Computed values

Task: estimate the HSE06 hybrid DFT result for the Zn_Al–Zn_Al center in AlN (charge 0, spin 1, about Cs symmetry, nucleus: Al with 4 N at 1.87 to 1.90 Å, 1.87 Å from the atom with the most spin, mean of 2 alike) (remark: sensitive to the k-mesh).
Answer: quadrupole coupling constant CQ(²⁷Al) 4.33 MHz, electric field gradient asymmetry parameter 0.47, local spin population from Voronoi analysis -0.002 electrons, atomic s spin population ρs (PAW sphere) -0.003 electrons, p-orbital spin population in the atom's PAW sphere -0.005 electrons and integrated d spin density inside the atomic PAW sphere 0.003 electrons

Task: estimate the r2SCAN on HSE06 geometries result for Ca on Al's site next to a vacancy of Al in alpha-Al2O3 (space group R-3c) (charge -3, spin 1/2, about C1 symmetry, nucleus: Al with 6 O at 1.83 to 1.98 Å, 1.83 Å from the atom with the most spin).
Answer: quadrupole coupling constant CQ(²⁷Al) -5.11 MHz and local spin population from Voronoi analysis -0.006 electrons